Relaxed structures from a DFT study of Mo on Si's site at the Si core of the 90° Shockley partial in SiC (F-43m)

They can include metastable forms and reference structures, such as a clean host or a free molecule. Learned potentials proposed many of the starting structures, and made any amorphous part.

The defect in the dipole's cell (C288MoSi287), relaxed in r2SCAN:
576
Lattice="15.0888 -15.1411 0.0158 16.9147 15.1411 -0.0209 0 0 12.3218" pbc="T T T"
C 15.709 -12.926 0.014
Si 17.455 -12.278 0.018
C 12.055 -10.422 0.012
C 17.393 -10.392 0.011
Si 13.837 -9.781 0.012
C 8.444 -7.892 0.018
C 13.824 -7.887 0.007
Si 15.608 -7.254 0.006
C 15.645 -5.363 0.004
C 20.927 -5.374 0.005
Si 22.701 -4.783 0.022
Si 6.613 -4.706 0.013
Si 17.431 -4.73 0.002
C 22.754 -2.897 0.023
C 27.85 -2.917 0.009
C 6.566 -2.807 0.01
Si 2.891 -2.191 0.016
Si 14.028 -2.2 0
C 2.629 -0.303 0.038
C 14.273 -0.316 -0.001
Si 0.818 0.323 0.007
C 16.266 2.211 -0.004
C 27.269 2.153 0.007
Si 18.07 2.842 -0.007
Si 29.045 2.824 -0.004
Si 12.793 2.885 -0.004
C 18.148 4.733 0
C 23.547 4.678 0.03
C 12.854 4.756 0.003
Si 25.351 5.323 0.006
Si 14.619 5.373 0.001
Si 19.946 5.354 0.005
C 9.341 7.246 -0.003
C 14.634 7.253 0.006
C 19.968 7.253 0.003
Si 11.105 7.853 0.02
Si 16.4 7.887 0
Si 21.758 7.885 0.008
C 11.084 9.716 0.047
C 16.369 9.775 -0.003
C 21.74 9.789 -0.002
Si 12.831 10.355 0.006
Si 18.135 10.411 -0.005
C 18.044 12.301 -0.012
Si 14.476 12.906 -0.015
Si 6.074 0.5 0.101
Si 10.777 0.482 0.102
Si 23.542 2.752 0.066
Si 24.525 -2.323 0.171
C 25.059 -0.501 0.608
Mo 8.456 0.342 1.211
C 26.593 -0.495 1.318
C 13.054 -12.939 1.55
C 20.023 -10.34 1.542
C 11.133 -7.898 1.549
C 16.491 -7.882 1.547
C 21.775 -7.871 1.539
Si 12.931 -7.259 1.548
Si 23.547 -7.288 1.55
Si 18.26 -7.243 1.546
C 12.968 -5.358 1.546
C 18.291 -5.363 1.543
Si 9.373 -4.693 1.519
Si 14.772 -4.73 1.544
Si 20.067 -4.748 1.545
C 20.149 -2.865 1.538
C 9.421 -2.769 1.468
C 14.877 -2.838 1.544
Si 11.323 -2.158 1.521
Si 16.692 -2.203 1.536
C 22.17 -0.381 1.488
C 16.926 -0.317 1.521
Si 13.453 0.332 1.539
Si 18.753 0.312 1.496
Si 30.179 0.309 1.514
C 3.252 2.238 1.544
C 13.627 2.219 1.534
C 18.953 2.199 1.526
C 8.418 2.394 1.493
Si 15.409 2.848 1.536
Si 20.789 2.803 1.533
Si 4.961 2.942 1.536
Si 10.176 2.935 1.526
C 15.488 4.736 1.54
C 20.843 4.707 1.543
C 26.244 4.659 1.541
C 10.219 4.797 1.538
Si 6.695 5.415 1.512
Si 11.983 5.381 1.544
Si 17.269 5.367 1.54
C 17.29 7.259 1.541
Si 13.748 7.873 1.547
Si 19.072 7.891 1.541
C 13.718 9.75 1.549
C 19.047 9.788 1.538
Si 15.467 10.395 1.538
Si 20.83 10.432 1.537
C 15.378 12.281 1.526
Si 17.118 12.93 1.526
C 16.896 14.821 1.522
Si 14.814 -12.297 1.554
C 14.738 -10.408 1.551
Si 11.132 -9.813 1.554
Si 16.505 -9.768 1.551
Si 7.545 -7.243 1.561
C 23.544 -5.441 1.558
C 7.553 -5.313 1.552
Si 25.294 -4.837 1.625
C 3.846 -2.809 1.556
Si 21.924 -2.27 1.553
Si 26.969 -2.331 1.556
Si 5.641 -2.139 1.569
C 5.33 -0.251 1.626
C 11.679 -0.292 1.553
Si 3.475 0.353 1.572
Si 26.269 2.722 1.554
Si 22.651 5.323 1.568
C 11.99 7.245 1.556
C 22.667 7.246 1.551
C 25.266 -2.994 1.716
C 24.382 2.104 1.658
Si 23.919 0.231 1.87
Si 8.597 -2.145 3.05
C 29.284 -0.339 3.014
Si 21.337 0.269 3.017
Si 27.405 0.261 2.966
Si 7.556 2.98 3.031
C 15.713 -12.926 3.095
Si 17.458 -12.281 3.101
C 12.052 -10.43 3.091
C 17.392 -10.397 3.092
Si 13.834 -9.786 3.09
Si 19.144 -9.745 3.091
C 8.443 -7.894 3.099
C 13.824 -7.891 3.086
C 19.128 -7.876 3.087
Si 15.607 -7.255 3.086
Si 20.894 -7.266 3.082
Si 10.24 -7.246 3.087
C 15.646 -5.366 3.083
C 20.903 -5.41 3.085
C 10.262 -5.323 3.077
Si 22.67 -4.842 3.092
Si 6.653 -4.651 3.099
Si 12.082 -4.709 3.085
Si 17.431 -4.731 3.082
C 22.677 -3.017 3.089
C 27.853 -2.903 3.103
C 12.16 -2.808 3.088
C 17.533 -2.845 3.077
C 6.649 -2.685 3.103
Si 2.879 -2.197 3.091
Si 14.017 -2.193 3.083
Si 19.324 -2.221 3.075
C 9.127 -0.355 3.054
C 2.629 -0.305 3.095
C 14.268 -0.308 3.091
C 19.542 -0.333 3.053
Si 0.826 0.323 3.077
Si 16.086 0.324 3.074
Si 10.852 0.354 3.084
C 11.006 2.24 3.062
C 16.273 2.212 3.072
C 21.654 2.156 3.096
C 27.244 2.159 3.067
C 5.808 2.365 3.08
Si 18.077 2.84 3.07
Si 29.034 2.813 3.063
Si 12.777 2.856 3.074
C 12.843 4.737 3.083
C 18.154 4.734 3.077
C 23.544 4.676 3.13
C 7.57 4.828 3.058
Si 25.352 5.32 3.088
Si 9.341 5.404 3.072
Si 14.614 5.363 3.081
Si 19.952 5.355 3.082
C 14.629 7.245 3.085
C 9.338 7.258 3.082
C 19.976 7.262 3.081
Si 11.108 7.849 3.101
Si 16.397 7.882 3.081
Si 21.771 7.899 3.087
C 11.093 9.701 3.13
C 16.365 9.771 3.078
C 21.764 9.823 3.078
Si 12.83 10.358 3.095
Si 18.129 10.406 3.075
C 18.036 12.296 3.066
Si 14.471 12.915 3.058
Si 6.019 0.52 3.208
Si 23.53 2.753 3.187
Si 24.359 -2.347 3.268
C 23.844 -0.514 3.732
Si 8.125 0.506 4.301
C 22.303 -0.5 4.404
C 13.039 -12.943 4.626
Si 14.807 -12.302 4.632
C 14.734 -10.412 4.631
C 20.024 -10.354 4.638
Si 11.151 -9.791 4.631
Si 16.501 -9.771 4.631
C 11.143 -7.886 4.624
C 16.487 -7.885 4.627
C 21.774 -7.867 4.626
Si 12.936 -7.254 4.624
Si 23.546 -7.279 4.638
Si 7.544 -7.243 4.639
Si 18.256 -7.247 4.625
C 12.974 -5.357 4.619
C 18.286 -5.369 4.624
C 23.545 -5.425 4.645
C 7.551 -5.315 4.637
Si 20.06 -4.761 4.623
Si 9.369 -4.688 4.633
Si 14.775 -4.729 4.621
C 20.135 -2.888 4.619
C 3.814 -2.831 4.628
C 9.405 -2.775 4.637
C 14.883 -2.84 4.617
Si 21.907 -2.327 4.611
Si 26.963 -2.274 4.634
Si 5.583 -2.151 4.634
Si 11.294 -2.158 4.646
Si 16.694 -2.202 4.616
C 26.737 -0.383 4.55
C 16.927 -0.316 4.611
Si 3.428 0.339 4.65
Si 13.433 0.339 4.64
Si 18.733 0.316 4.598
Si 30.157 0.306 4.574
C 3.249 2.232 4.63
C 13.631 2.222 4.617
C 18.941 2.205 4.614
C 8.426 2.326 4.559
Si 15.416 2.847 4.614
Si 20.77 2.818 4.62
Si 26.339 2.801 4.639
Si 4.97 2.919 4.632
Si 10.187 2.907 4.597
C 15.49 4.735 4.62
C 20.836 4.718 4.627
C 26.28 4.704 4.624
C 10.21 4.772 4.609
Si 6.692 5.416 4.604
Si 11.981 5.372 4.625
Si 17.271 5.365 4.619
C 11.986 7.237 4.638
C 17.289 7.255 4.62
C 22.663 7.253 4.632
Si 13.748 7.867 4.627
Si 19.07 7.885 4.621
C 13.719 9.742 4.628
C 19.04 9.779 4.616
Si 15.466 10.395 4.617
Si 20.819 10.419 4.617
C 15.376 12.285 4.604
Si 17.117 12.93 4.605
C 16.894 14.822 4.589
Si 25.303 -4.825 4.684
C 25.281 -2.974 4.741
C 5.183 -0.28 4.683
C 11.588 -0.271 4.683
C 24.556 2.138 4.743
Si 22.645 5.335 4.65
Si 24.99 0.256 4.955
C 7.802 -0.295 5.984
Si 21.509 0.26 6.047
Si 8.323 -2.156 6.1
C 19.627 -0.335 6.1
C 29.368 -0.342 6.131
Si 16.089 0.324 6.147
Si 27.571 0.26 6.085
C 21.685 2.157 6.137
C 11.069 2.35 6.15
Si 7.581 2.941 6.111
C 7.573 4.796 6.133
Si 9.341 5.391 6.148
C 18.038 12.298 6.15
Si 14.477 12.905 6.146
C 15.708 -12.928 6.175
Si 17.454 -12.282 6.178
C 12.056 -10.424 6.172
C 17.391 -10.395 6.172
Si 13.836 -9.782 6.172
Si 19.142 -9.734 6.167
C 8.444 -7.891 6.179
C 13.825 -7.887 6.167
C 19.133 -7.861 6.166
Si 10.246 -7.257 6.166
Si 15.607 -7.253 6.167
Si 20.903 -7.245 6.165
C 10.28 -5.35 6.153
C 15.645 -5.362 6.163
C 20.926 -5.373 6.168
Si 22.7 -4.783 6.183
Si 6.603 -4.703 6.176
Si 12.094 -4.723 6.159
Si 17.431 -4.728 6.162
C 22.754 -2.898 6.185
C 27.85 -2.918 6.17
C 6.526 -2.811 6.174
C 12.199 -2.83 6.153
C 17.536 -2.84 6.158
Si 2.882 -2.197 6.177
Si 14.034 -2.198 6.157
Si 19.335 -2.217 6.151
C 2.625 -0.308 6.197
C 14.295 -0.314 6.156
Si 0.817 0.321 6.169
Si 6.044 0.364 6.195
C 16.272 2.212 6.156
C 27.269 2.152 6.169
C 5.867 2.26 6.155
Si 18.074 2.843 6.154
Si 23.541 2.753 6.227
Si 29.045 2.823 6.157
Si 12.821 2.9 6.157
C 18.15 4.734 6.161
C 23.547 4.678 6.191
C 12.865 4.766 6.165
Si 25.351 5.323 6.167
Si 14.627 5.378 6.162
Si 19.947 5.353 6.166
C 9.338 7.245 6.158
C 14.636 7.256 6.167
C 19.966 7.251 6.164
Si 11.104 7.853 6.18
Si 16.401 7.888 6.161
Si 21.756 7.883 6.169
C 11.083 9.716 6.209
C 16.367 9.775 6.158
C 21.733 9.785 6.16
Si 12.83 10.354 6.167
Si 18.132 10.408 6.156
Si 24.525 -2.324 6.332
Si 10.922 0.502 6.277
C 25.058 -0.501 6.769
Si 8.825 0.504 7.297
C 26.593 -0.496 7.479
C 9.419 -2.754 7.604
C 22.169 -0.38 7.649
C 8.444 2.316 7.63
C 13.054 -12.94 7.711
Si 14.814 -12.298 7.716
C 14.738 -10.408 7.712
C 20.025 -10.358 7.694
Si 11.134 -9.816 7.713
Si 16.503 -9.769 7.711
C 11.136 -7.905 7.705
C 16.489 -7.882 7.707
C 21.773 -7.875 7.7
Si 12.932 -7.261 7.707
Si 23.545 -7.29 7.711
Si 7.547 -7.24 7.721
Si 18.258 -7.242 7.704
C 12.972 -5.36 7.703
C 18.29 -5.361 7.703
C 23.543 -5.442 7.72
C 7.555 -5.306 7.71
Si 9.376 -4.681 7.665
Si 14.774 -4.73 7.704
Si 20.065 -4.746 7.706
C 20.148 -2.863 7.699
C 3.832 -2.815 7.722
C 14.881 -2.837 7.703
Si 21.924 -2.27 7.714
Si 26.969 -2.331 7.717
Si 11.344 -2.158 7.677
Si 16.695 -2.201 7.697
Si 5.616 -2.148 7.737
C 11.76 -0.302 7.731
C 16.931 -0.315 7.685
Si 3.481 0.346 7.732
Si 13.5 0.328 7.71
Si 18.755 0.313 7.658
Si 30.182 0.309 7.678
C 3.256 2.231 7.699
C 13.641 2.22 7.699
C 18.955 2.201 7.688
Si 26.269 2.721 7.715
Si 20.79 2.804 7.694
Si 4.974 2.913 7.682
Si 10.196 2.948 7.683
Si 15.419 2.85 7.699
C 15.492 4.737 7.702
C 20.844 4.708 7.704
C 26.244 4.658 7.701
C 10.215 4.797 7.698
Si 22.652 5.325 7.73
Si 6.692 5.41 7.671
Si 11.986 5.381 7.704
Si 17.272 5.368 7.702
C 11.988 7.244 7.717
C 22.668 7.248 7.712
C 17.291 7.259 7.702
Si 13.748 7.873 7.708
Si 19.072 7.89 7.703
C 13.717 9.75 7.711
C 19.045 9.787 7.699
Si 15.467 10.395 7.699
Si 20.825 10.429 7.699
C 15.379 12.281 7.688
Si 17.119 12.93 7.69
C 16.903 14.821 7.689
Si 25.293 -4.838 7.787
C 5.325 -0.258 7.785
C 24.382 2.104 7.819
C 25.266 -2.995 7.877
Si 23.919 0.231 8.03
C 9.121 -0.297 8.987
Si 27.405 0.261 9.126
Si 19.143 -9.744 9.241
C 13.824 -7.891 9.247
C 19.127 -7.875 9.242
Si 10.244 -7.254 9.239
Si 15.607 -7.255 9.246
Si 20.893 -7.265 9.241
C 15.646 -5.365 9.244
C 20.902 -5.409 9.245
C 10.272 -5.338 9.217
Si 12.088 -4.715 9.241
Si 17.43 -4.73 9.243
C 22.676 -3.017 9.25
C 12.175 -2.815 9.244
C 17.533 -2.844 9.239
Si 14.026 -2.193 9.244
Si 19.324 -2.22 9.237
Si 8.62 -2.126 9.175
C 19.542 -0.332 9.217
C 29.284 -0.339 9.176
Si 0.838 0.324 9.245
Si 10.873 0.34 9.233
Si 16.095 0.324 9.245
Si 21.337 0.269 9.179
C 11.005 2.235 9.218
C 16.277 2.212 9.238
C 27.244 2.158 9.228
C 5.809 2.365 9.237
Si 18.079 2.841 9.234
Si 29.034 2.813 9.225
Si 12.78 2.854 9.234
Si 7.565 2.958 9.176
C 12.841 4.735 9.243
C 18.155 4.735 9.239
C 7.574 4.809 9.204
Si 25.352 5.319 9.248
Si 9.339 5.402 9.234
Si 14.614 5.362 9.242
Si 19.954 5.357 9.244
C 14.629 7.245 9.246
C 9.337 7.255 9.243
C 19.978 7.264 9.242
Si 16.397 7.883 9.242
Si 21.773 7.903 9.248
C 16.366 9.771 9.24
C 21.769 9.829 9.239
Si 18.131 10.408 9.238
C 18.039 12.299 9.231
Si 14.471 12.915 9.22
C 15.716 -12.927 9.255
Si 17.461 -12.283 9.258
C 12.052 -10.43 9.252
C 17.393 -10.398 9.25
Si 13.834 -9.786 9.251
C 8.445 -7.896 9.257
Si 22.67 -4.842 9.253
Si 6.661 -4.643 9.257
C 27.853 -2.904 9.265
C 6.663 -2.669 9.257
Si 2.884 -2.195 9.259
C 2.654 -0.302 9.272
C 14.286 -0.309 9.269
C 21.654 2.156 9.257
Si 23.53 2.753 9.348
C 23.544 4.677 9.291
Si 11.107 7.847 9.263
C 11.093 9.7 9.291
Si 12.83 10.357 9.256
Si 24.358 -2.347 9.429
Si 6.012 0.517 9.366
C 23.844 -0.514 9.893
Si 8.125 0.505 10.284
C 22.303 -0.501 10.565
C 9.453 -2.818 10.738
C 26.736 -0.383 10.711
Si 30.158 0.307 10.735
C 8.409 2.308 10.712
C 13.04 -12.942 10.787
Si 14.809 -12.301 10.793
C 14.734 -10.411 10.792
C 20.021 -10.336 10.787
Si 11.151 -9.791 10.792
Si 16.502 -9.771 10.791
C 11.143 -7.886 10.784
C 16.488 -7.885 10.788
C 21.776 -7.868 10.781
Si 12.936 -7.254 10.786
Si 23.547 -7.279 10.799
Si 7.546 -7.244 10.798
Si 18.256 -7.247 10.784
C 12.973 -5.358 10.781
C 18.286 -5.37 10.784
C 23.545 -5.424 10.805
C 7.559 -5.316 10.793
Si 20.06 -4.761 10.783
Si 25.303 -4.825 10.845
Si 9.388 -4.714 10.763
Si 14.775 -4.73 10.783
C 20.135 -2.888 10.781
C 3.837 -2.816 10.792
C 14.883 -2.841 10.782
Si 21.907 -2.327 10.772
Si 26.963 -2.274 10.795
Si 11.309 -2.172 10.798
Si 16.695 -2.203 10.78
Si 5.619 -2.131 10.808
C 11.549 -0.278 10.846
C 16.93 -0.317 10.781
Si 3.461 0.348 10.833
Si 13.413 0.336 10.805
Si 18.735 0.316 10.763
C 3.25 2.237 10.789
C 13.62 2.218 10.78
C 18.942 2.205 10.777
Si 15.41 2.845 10.777
Si 20.77 2.818 10.782
Si 26.339 2.801 10.8
Si 4.958 2.947 10.779
Si 10.173 2.897 10.757
C 15.487 4.734 10.781
C 20.836 4.718 10.789
C 26.28 4.704 10.784
C 10.205 4.765 10.767
Si 22.645 5.336 10.811
Si 6.695 5.416 10.754
Si 11.976 5.367 10.785
Si 17.27 5.365 10.78
C 11.985 7.234 10.799
C 17.291 7.257 10.781
C 22.665 7.253 10.793
Si 13.746 7.865 10.788
Si 19.073 7.889 10.782
C 13.719 9.741 10.79
C 19.047 9.786 10.777
Si 15.466 10.395 10.778
Si 20.829 10.429 10.778
C 15.377 12.285 10.766
Si 17.119 12.932 10.767
C 16.896 14.823 10.751
C 25.28 -2.974 10.901
C 5.252 -0.25 10.901
C 24.556 2.138 10.904
Si 24.989 0.257 11.116
C 8.142 -0.477 11.855
Si 8.416 -2.267 12.218
Si 21.51 0.26 12.209
Si 27.57 0.26 12.244
Si 19.144 -9.728 12.327
C 19.134 -7.858 12.326
Si 10.245 -7.257 12.327
Si 20.905 -7.246 12.323
C 10.277 -5.349 12.314
Si 12.092 -4.723 12.323
C 12.193 -2.83 12.32
C 17.536 -2.842 12.321
Si 19.335 -2.218 12.313
C 19.629 -0.336 12.262
C 29.366 -0.342 12.29
Si 16.077 0.323 12.311
C 21.686 2.157 12.299
C 5.823 2.344 12.314
C 11.032 2.325 12.309
Si 7.565 2.951 12.278
C 7.574 4.809 12.284
Si 9.343 5.391 12.311
